When tetragonal Hf2CrZn (P4/mmm, tetragonal) is calculated with PBEsol+DMFT, the calculated energy band gap is 0.0 eV.
We ran PBEsol on Ag5Sn (Cmmm) and found that its reflectance R at λ = 589 nm is 74.45 %, its refractive index at 589 nm is 1.255 and its extinction coefficient at 193 nm is 1.482.